Calculated properties

| compound | space group | theory | conduction-band DOS effective mass from HSE06 [m_0] |
|---|---|---|---|
| TlSbO3 | R-3 | HSE06 with spin-orbit coupling where it matters, at 300 K | 1.07 |